First-principles data

Calculations on SiGe in P6₃/mmc with MACE-MPA-0 (machine-learned potential) yield a G_VRH of 21.51 GPa, an E_VRH of 59.01 GPa and a relative total energy (I-4m2 phase taken as zero) of 343.8 meV atom⁻¹.

With HSE06@PBE, we obtain for In₂Ga₂P₃As in Pmm2 (-1% [100] uniaxial strain) a calculated smallest direct gap of 1.308 eV.